Simulation summary

r2SCAN+rVV10 run on CsTlMgBr₄ (#11) finished: energy separation ΔE to the next valence band = 0.19 eV